Compound	Space group	Theory	Largest lasting moment of a d shell in the paramagnet [μB]	Largest instantaneous moment of a d shell [μB]	Mass enhancement of the quasiparticles
MnGaB	Cmmm	PBEsol+DMFT	0.384	1.880	1.494